{"compound": "FeAg3F7", "space_group": "Cmmm, No. 65", "system": "+5.4% shear strain between [100] and [001]", "method": "AM05", "net magnetic moment μ [μB per atom]": 0.4}
{"compound": "TaFe6Al", "space_group": "P4/mmm", "method": "LAK", "net magnetic moment μ [μB per atom]": 1.6}
{"compound": "NaCrHfTe4", "space_group": "Cm, No. 8", "method": "LAK", "net magnetic moment μ [μB per atom]": 0.4}
{"compound": "Mn4GaGe3", "space_group": "R3", "method": "PBEsol", "net magnetic moment μ [μB per atom]": 0.8}
{"compound": "KTiTe2", "space_group": "R3m, No. 160", "method": "TPSS", "net magnetic moment μ [μB per atom]": 0.3}
{"compound": "FeCo3Ni2", "space_group": "Amm2, No. 38", "method": "HSE06", "net magnetic moment μ [μB per atom]": 1.7}
{"compound": "antifluorite K2ReCl6", "space_group": "Fm-3m", "system": "+3% uniaxial strain along [001]", "method": "PBEsol", "remark": "not the ground state", "net magnetic moment μ [μB per atom]": 0.3}
{"compound": "SrCrF4", "space_group": "I4/mcm", "system": "spins alternating (101) planes", "method": "M05-2X", "net magnetic moment μ [μB per atom]": 0.0}